Computed values

compound	space group	theory	remark	formation energy [eV per atom]
Mg5Se2Te3	Cm	WC	doubtful: it includes the strain energy of another functional's geometry	-1.0